[DFT-PBEsol] MgS2 [Pa-3] (remark: without LO-TO splitting): highest optical phonon frequency at Γ = 490 cm^-1
[DFT-HSE06] La3AuGa2 [P4/mmm]: average DOS within approximately ±0.2 eV of the Fermi level = 0.709 states/eV per atom